DFT results

* Hf$_{2}$N$_{4}$NbV(010) surface (space group Cm), 4.7 Å thick layer: r2SCAN+rVV10 surface energy per unit area 3.1 J/m^2
* Cu$_{5}$Mg(100) surface (space group C2/m), 3.9 Å thick layer: HSE06 (remark: doubtful: it includes the strain energy of another functional's geometry) surface energy per unit area 1.5 J/m^2
* AgBiSTe(100) surface (space group P4/nmm), 11.7 Å thick layer: MS1 (remark: doubtful: it includes the strain energy of another functional's geometry) surface energy per unit area 0.1 J/m^2
* Al$_{4}$LaY$_{5}$(110) surface (space group P4/mmm), 10.0 Å thick layer: HSE06 (remark: doubtful: it includes the strain energy of another functional's geometry) surface energy per unit area 1.1 J/m^2
* Co$_{3}$FePd$_{2}$(11$\bar{2}$0) surface (space group P3m1), 3.9 Å thick layer: HSEsol (remark: doubtful: it includes the strain energy of another functional's geometry) surface energy per unit area 1.9 J/m^2
* CuO$_{6}$Ta$_{2}$(100) surface (space group P$\bar{1}$), 3.6 Å thick layer: PBEsol (remark: not the ground state) surface energy per unit area 0.7 J/m^2
* AlAu$_{2}$Zr(110) surface (space group Fm$\bar{3}$m), 4.6 Å thick layer: SevenNet-l3i5 (machine-learned potential) surface energy per unit area 1.1 J/m^2
* IrSnSrZn(11$\bar{2}$0) surface (space group R3m), 4.4 Å thick layer: MACE-MPA-0 (machine-learned potential) surface energy per unit area 0.7 J/m^2
* S$_{2}$SeZn$_{3}$(10$\bar{1}$0) surface (space group P31m), 5.8 Å thick layer: Stillinger-Weber (force field) surface energy per unit area 1.1 J/m^2
* AuPd$_{2}$Zn$_{6}$(10$\bar{1}$0) surface (space group P$\bar{6}$2m), 19.1 Å thick layer: r2SCAN surface energy per unit area 1.2 J/m^2
* Au$_{4}$Cu$_{5}$Zn(110) surface (space group C2/m), 11.2 Å thick layer: PBEsol surface energy per unit area 1.5 J/m^2
* CoIrTa(10$\bar{1}$0) surface (space group P6$_{3}$/mmc), 7.3 Å thick layer: vdW-DF-cx (remark: doubtful: it includes the strain energy of another functional's geometry) surface energy per unit area 3.0 J/m^2
* FeSiY(100) surface (space group P4/nmm), 6.0 Å thick layer: PET-OMat-S (machine-learned potential) surface energy per unit area 1.5 J/m^2
* BaGa$_{4}$Pd$_{2}$Rh(11$\bar{2}$0) surface (space group R$\bar{3}$m), 8.5 Å thick layer: r2SCAN surface energy per unit area 0.9 J/m^2
* CuPt$_{2}$Ti(110) surface (space group P4/mmm), 11.4 Å thick layer: HSE06 (remark: doubtful: it includes the strain energy of another functional's geometry) surface energy per unit area 1.5 J/m^2
* Al$_{5}$MoRu$_{6}$(001) surface (space group Immm), 12.7 Å thick layer: PET-OMAD-S (machine-learned potential) surface energy per unit area 2.4 J/m^2
* CuNi(100) surface (space group Pnma), 7.0 Å thick layer: r2SCAN (remark: doubtful) surface energy per unit area 2.1 J/m^2
* Ga2AlAs3 (space group Cc), (010) surface, 3.5 Å film: LDA (remark: doubtful: it includes the strain energy of another functional's geometry) surface energy per unit area 0.6 J/m^2
* Rh$_{3}$W(10$\bar{1}$0) surface (space group P6$_{3}$/mmc), 14.1 Å thick layer: r2SCAN surface energy per unit area 2.6 J/m^2
* Ti2Ru3Ni2Al3 (space group P4mm), (110) surface, 8.5 Å film: r2SCAN+rVV10 (remark: doubtful: it includes the strain energy of another functional's geometry) surface energy per unit area 2.5 J/m^2
* BiPt$_{2}$Y$_{2}$(100) surface (space group P4/mbm), 3.9 Å thick layer: PET-OMAD-S (machine-learned potential) surface energy per unit area 1.3 J/m^2
* La2YRhPd2Sn3 (space group Amm2), (010) surface, 13.1 Å film: r2SCAN surface energy per unit area 1.1 J/m^2
* LaMg$_{2}$Y$_{2}$(001) surface (space group Cmcm), 5.5 Å thick layer: r2SCAN+SOC (remark: doubtful: it includes the strain energy of another functional's geometry) surface energy per unit area 0.9 J/m^2
* Ag$_{2}$CdGeS$_{4}$(100) surface (space group I$\bar{4}$2m), 13.9 Å thick layer: N12 (remark: doubtful: it includes the strain energy of another functional's geometry) surface energy per unit area 0.5 J/m^2
* MnSn$_{2}$Y$_{6}$(10$\bar{1}$0) surface (space group P$\bar{6}$2m), 20.9 Å thick layer: HSE06 (remark: doubtful: it includes the strain energy of another functional's geometry) surface energy per unit area 1.1 J/m^2
* TaNbMoMn (space group F-43m), (110) surface, 6.6 Å film: HSE06 (remark: doubtful: it includes the strain energy of another functional's geometry) surface energy per unit area 1.9 J/m^2
* Pb$_{3}$S$_{2}$Te$_{3}$Zn$_{2}$(010) surface (space group Cm), 8.2 Å thick layer: r2SCAN surface energy per unit area 0.3 J/m^2
* B$_{2}$Co$_{2}$La(100) surface (space group I4/mmm), 7.1 Å thick layer: r2SCAN surface energy per unit area 2.3 J/m^2
* CuNiSr$_{2}$(10$\bar{1}$0) surface (space group P6$_{3}$/mmc), 10.8 Å thick layer: vdW-DF3-opt2 (remark: doubtful: it includes the strain energy of another functional's geometry) surface energy per unit area 0.8 J/m^2
* GaB2As2Sb (space group Imm2), (100) surface, 5.3 Å film: PET-MAD-S 1.6 (machine-learned potential) surface energy per unit area 0.8 J/m^2
* Nb$_{4}$Ti(110) surface (space group C2/m), 13.0 Å thick layer: HSE06 (remark: doubtful: it includes the strain energy of another functional's geometry) surface energy per unit area 2.5 J/m^2
* ordered In$_{0.25}$Al$_{0.75}$P$_{0.5}$Sb$_{0.5}$(11$\bar{2}$0) surface (space group R3m), 6.3 Å thick layer: r2SCAN+SOC (remark: doubtful: it includes the strain energy of another functional's geometry) surface energy per unit area 0.7 J/m^2